Simulation summary

gas-phase reaction InMe3(OMe2) → InMe3 + Me2O | a collision-limit estimate on ωB97M-V//PBE0-D3(BJ) (remark: not checked against measurements) | log10 of the upper-bound first-order rate constant (s⁻¹) in the high-pressure limit at 200 °C: 11.9 | log10 of the upper-bound first-order rate constant (s⁻¹) in the high-pressure limit at 300 °C: 12.9
gas-phase reaction Sn(NiPr2)4 → Sn(NiPr2)3 + NiPr2 | a collision-limit estimate on r2SCAN-D4//PBE0-D3(BJ) (remark: not checked against measurements) | log10 of the upper-bound first-order rate constant (s⁻¹) in the high-pressure limit at 200 °C: 5.8 | log10 of the upper-bound first-order rate constant (s⁻¹) in the high-pressure limit at 300 °C: 8.7 | log10 of the upper-bound first-order rate constant (s⁻¹) in the high-pressure limit at 400 °C: 10.6
single gas-phase pair of neutral Fe and Ge atoms, ΔE = E_pair − ΣE_atom, lowest electronic state identified | scalar-relativistic Hartree-Fock (remark: not checked against measurements) | interatomic potential at 0.6 Å: 716.1 eV | interatomic potential at 0.7 Å: 432.1 eV | interatomic potential at 0.8 Å: 267.1 eV | interatomic potential at 0.9 Å: 165.8 eV | interatomic potential at 1 Å: 104.3 eV | interatomic potential at 1.1 Å: 66.54 eV
β-Ga2O3 in C2/m, interstitial O, charge +1, spin 1/2, about C1 symmetry, nucleus: O with 3 Ga at 1.84 to 1.96 Å, 2.44 Å from the atom with the most spin | r2SCAN on HSE06 geometries (remark: in a test radical the isotropic part was over 25% off the all-electron value) | isotropic hyperfine parameter a for ¹⁷O: -3.29 MHz | uniaxial hyperfine constant b of the oxygen-17 nucleus (A∥ = a + 2b): -3.05 MHz
interstitial H near the interface of SiO2 with the polar 4H-SiC faces, (0001) and (000-1), 7.0 Å into the 4H-SiC from interface 2, the C face, (000-1), of 4H-SiC against SiO2, bonded to 1 C + 1 Si at charge +1, bonded to 4 Si at charge -1, Fermi level at the VBM of 4H-SiC, against H2 molecules | HSE (remark: one site in one model; not checked against measurements) | formation energy of the +1 charge state: 0.59 eV | formation energy of the 0 charge state: 3.08 eV | formation energy of the -1 charge state: 4.18 eV
diamond cubic Si in Fd-3m, interstitial Au, charge +1, no free-carrier scattering, 1e20 defects/cm³ | r2SCAN + T-matrix and Boltzmann transport (remark: this method missed its lab check on dopants that give free carriers; rough, as an atom is too loosely held to be harmonic) | average inverse relaxation time for phonon-defect scattering at 1 THz (force-constant change ΔK only): 0.056 ns⁻¹ | average inverse relaxation time for phonon-defect scattering at 1.5 THz (force-constant change ΔK only): 0.31 ns⁻¹ | average inverse relaxation time for phonon-defect scattering at 2 THz (force-constant change ΔK only): 1.2 ns⁻¹ | average inverse relaxation time for phonon-defect scattering at 3 THz (force-constant change ΔK only): 18 ns⁻¹ | average inverse relaxation time for phonon-defect scattering at 4 THz (force-constant change ΔK only): 120 ns⁻¹ | average inverse relaxation time for phonon-defect scattering at 6 THz (force-constant change ΔK only): 170 ns⁻¹
gas-phase reaction Y(MeCp)3 + HF → Y(MeCp)2F + MeCpH | PBE0-D3(BJ)//ωB97M-V (remark: not checked against measurements; the reactants first form a complex; the barrier from the reactants' complex may be much higher) | enthalpy of activation at 298 K (one step, relative to separated reactants): -37.6 kJ/mol
pristine (110) facet of W, ordered monolayer of the thiol C11H24OS (R-SH → RS* + ½ H2, R = 11-hydroxyundecyl), molecular coverage 4.04 nm⁻², 2 per periodic cell | BEEF-vdW on rev-vdW-DF2 geometries (remark: this kind of calculation missed its lab check; such changes were mostly too negative) | work function shift relative to the uncoated surface: -1.59 eV
the reaction cyclo[CH2CH2CHCHCH2CHCHCH]* → cyclo[CCH2CH2CHCHCH2CHCH]* + H* on Rh(211) | harmonic transition-state theory on rev-vdW-DF2 (remark: this method missed its lab check on barriers) | base-10 logarithm of the forward reaction rate constant in s⁻¹ at 200 °C: 10.6 | base-10 logarithm of the forward reaction rate constant in s⁻¹ at 300 °C: 11.0 | base-10 logarithm of the forward reaction rate constant in s⁻¹ at 400 °C: 11.3 | common logarithm of the rate constant of the back reaction in s⁻¹ per site, at 300 °C and unit coverages: 7.2
B-ditantalum pentoxide, vanadium on the tantalum site | DD-RSH-CAM (remark: less sure for a partly filled d or f shell; the carriers may be the host's own; a charge may not be stable; this method missed its lab check) | transition level ε(2+/0) measured from the VBM: 1.84 eV | transition level ε(2+/0) measured down from the CBM: 3.81 eV
amorphous gallium-zinc oxide (1:5 Ga:Zn), Ga atom (neighbours O at 1.81, 1.83, 1.88 and 1.92 Å; nearest metal Zn at 3.16 Å; 4.95 Å from the defect) at an O vacancy (charge +1; the missing O was bonded to 1 Ga and 3 Zn; nearest metals Zn at 1.4 Å, Zn at 2.1 Å, Zn at 2.2 Å, Ga at 2.3 Å and Zn at 3.4 Å) | LAK on r2SCAN geometries (remark: a learned potential made the glass; this form is never the stable one in HSE06) | atomic s spin population ρs in the PAW sphere: 0.002 electrons | np↑ − np↓ within the atomic PAW sphere: 0.003 electrons | atomic d spin population ρd within the PAW radius: 0.001 electrons
bare β-Si3N4(0001), surface Si atom (bonded to 3 N, and to C of the adsorbate; 0.2 Å below the adsorbate-free surface's top heavy atom) beside intact adsorbed InMe3, coverage 0.67 per nm² | r2SCAN ΔSCF on r2SCAN+rVV10 geometries (remark: its lab check passed, but had no case like this; the surface is metastable, as it has a lower form; partly dissociated, with a bond stretched by over 18%; at best metastable, as a reacted form is lower) | Si 2p3/2 core ionization energy (relative to the vacuum level of the surface with no adsorbate, calibrated using one experimental peak): 106.06 eV | XPS chemical shift of Si 2p3/2 from the substrate component: -0.75 eV | Si 2p3/2 core-level shift excluding final-state screening, relative to the same line of the substrate: -0.77 eV | screening component of the substrate-referenced silicon 2p3/2 binding-energy shift: 0.02 eV
C-type yttrium sesquioxide, Ba_Y, 8a site, 6-fold coordinated by O, average neighbour distance 2.28 Å, with elemental reservoirs | HSE (remark: a hybrid suits this metal reservoir poorly; not checked against measurements) | E_form (EF at midgap): 4.14 eV | energetically most favorable charge state, Fermi level halfway between VBM and CBM: -1 e | E_form at the VBM (q = +1): 5.69 eV | E_form at the VBM (q = 0): 6.20 eV | E_form at the VBM (q = -1): 6.97 eV
a free-standing (111) film of 4 cation layers cut from polar orthorhombic (Pca21) HfO2, polar axis c, 1×2 cell, with 1 × (O²⁻ added on the positive face and O²⁻ taken off on the negative face) per 90 Å² cell | one-shot HSE06 on r2SCAN+rVV10 orbitals and geometries (remark: this method missed its lab check; the k-mesh can miss a band edge) | E_vac − E_VBM(bulk) at the positive polar surface: 8.39 eV | ionization energy (IE) from the bulk VBM at the face with negative polarization charge: 8.03 eV
amorphous indium-gallium oxide (1:1 In:Ga), Ga atom (bonded to 5 O; 3.93 Å from the defect) at interstitial H (charge +1; as a hydroxyl; nearest metals Ga at 2.4 Å, In at 2.6 Å, Ga at 2.9 Å, In at 3.0 Å and In at 3.2 Å) | LAK on r2SCAN geometries (remark: such values missed their lab check; a learned potential made the glass) | NQCC C_Q for Ga-71: -14.1 MHz
bare Ru(0001), reaction [C5H14NSi]* + HfI4 → I* + [C5H14NSi]HfI3* at a full inhibitor layer of (dimethylamino)trimethylsilane (bound by SiMe3(NMe2) → SiC5H14N* + ½ H2; 1.9 per nm²), 1.57 nm² cell | optB88-vdW//r2SCAN+rVV10 (remark: not checked against measurements; an unconfirmed saddle) | ETS relative to the separated reactants: 0.02 eV | ΔE‡ (from the adsorbed state): 0.57 eV
aqueous-phase scission of the gallium–phosphorus bond in Ga(OH)2(H2O)-PH2 (a molecular model for GaP) by the OH⁻ ion, extra explicit H2O: 4, etchant: 1 mol/L, reaction type: hydrolysis | ωB97M-V/SMD//B3LYP-D4 (remark: this method missed its lab check; in ωB97M-V/SMD it lies below a neighboring minimum, so is no barrier from that side; includes the metal's uptake of water; the metal may hold too few waters) | free energy of the hydrogen-transfer transition state TS2 with respect to the isolated reactants at 25 °C: 17.1 kJ/mol
OH-terminated 4H-SiC(0001) (one OH per surface Si atom), etch step (*C)3Si(OH) + H2O(g) + H2O(g) → (*C)2Si(OH)2 + *CH + H2O(g) (H2O breaking the Si-C back bond, with a second H2O as the proton's relay), lateral cell size: 0.98 nm² | HSE06-D3(BJ)//r2SCAN+rVV10 (remark: r2SCAN+rVV10 missed its lab check on barriers; a higher saddle may lie on the way; on the hexagonally stacked one of this polytype's two terraces; the saddle covers only a later part of the step) | intrinsic activation barrier (referenced to the adsorbed reactants): 4.86 eV | TS energy relative to isolated reactants: 3.88 eV
clean (111) surface of copper, reaction Si(nBu)(OH)3 → C4H11O3Si* + H* (by C-H scission; Si(nBu)(OH)3 = butyltrihydroxysilane), at a gas pressure of 10 Pa, in a 0.88 nm² simulation cell | transition-state theory on rev-vdW-DF2//r2SCAN+rVV10 (remark: this method missed its lab check on sticking probabilities; assumes that the H is carried off; crowded by its periodic images; with estimated vibrations) | log10 of the site-normalized net reaction rate in s⁻¹ at 150 °C, with competing channels neglected: -8.3 | log10 of the site-normalized net reaction rate in s⁻¹ at 250 °C, with competing channels neglected: -7.0 | log10 of the site-normalized net reaction rate in s⁻¹ at 350 °C, with competing channels neglected: -6.2 | log10 of the site-normalized net reaction rate in s⁻¹ at 450 °C, with competing channels neglected: -5.5
NH3 adsorbed on a (111) iridium surface already carrying 1.2 ethylcyclopentadienyl ligands per square nanometer, periodic surface cell of 1.61 square nanometres | optB88-vdW//rev-vdW-DF2 (remark: the same calculation in rev-vdW-DF2 missed its lab check on clean surfaces) | adsorbate binding energy (negative = attractive): -1.02 eV
HfO2:Ce (Pca2₁, Ce on 6.25% of cation sites), (001) film, -2% biaxial strain, Hf30Ce2O64 SQS cell, homogeneous polarization switching with polar and spacer layers interchanged | r2SCAN+rVV10 | average anion displacement relative to the cations: 0.583 Å | effective charge per anion over the polarisation reversal path: -2.01 e
clean C54-TiSi2(001) surface, reaction Hf(NMe2)4 → C8H23HfN4* + H* (by C-H scission; Hf(NMe2)4 = tetrakis(dimethylamido)hafnium) at a full inhibitor layer of butylphosphonic acid (bound by BuPO3H2 → PC4H10O3* + H*; 3.8 per nm²), 1.57 nm² periodic slab model | r2SCAN+rVV10 (remark: not checked against measurements; an unconfirmed saddle; the slab has a lower form) | ETS relative to the separated reactants: 0.62 eV | ΔE‡ (from the adsorbed state): 1.47 eV | TS energy on the inhibited surface relative to that on the uninhibited surface, each at its best site: 3.08 eV
gaseous ZrF(NMe2)2, name: bis(dimethylamido)fluorozirconium | ωB97M-V//ωB97X-D3(BJ) (remark: not checked against measurements) | vertical ionisation energy (VIE): 5.93 eV | adiabatic ionisation energy: 5.83 eV | vertical electron affinity (VEA): 0.19 eV | AEA: 0.28 eV | anion vertical electron detachment energy (VEDE): 0.27 eV
3R-stacked bilayer WSe2 (AbA BcB), biaxially strained by -4%, stacking written from the bottom layer up, anion sites capitalized | HSE06-D3(BJ) on r2SCAN+rVV10 geometries (remark: not checked against measurements) | Δφ (electrostatic potential in vacuum, above minus below): -31.7 mV